polar orthorhombic (Pca21) ZrO2 with Mg on 6.25% of the cation sites and Nb on 12.5% of the cation sites, stress-free, one quasi-random Zr26Nb4Mg2O64 cell by r2SCAN+rVV10 => effective coordination number of Nb 6.3, mean bond length of Nb 2.037 Å, effective coordination number of Zr 6.6, mean bond length of Zr 2.139 Å, effective coordination number of Mg 6.2, mean bond length of Mg 2.151 Å